tetragonal MoZr2Ge2 (P4/mbm), +3% equibiaxial strain in (100) by r²SCAN => c-axis length 3.943 Å, D_calc 7.615 g cm⁻³, mean nearest-neighbour (NN) spacing 2.652 Å, min. Ge–1NN distance 2.569 Å, maximum first-shell Ge–neighbour separation r_max 2.895 Å, lattice strain Δd/d0 of the (100) planes -2.463 %
Ni2In-type SrF2 (P63/mmc), at 12 GPa by GGA-PBEsol => median photon energy of the optical transitions 13.91 eV
triclinic C8H6N2O2Te4 (P-1) by PBEsol+D3(BJ) => calculated band gap 0.0 eV
monoclinic CuAuK4AsP (Cm), at 1 GPa by N12 => CBM effective mass 0.38 m0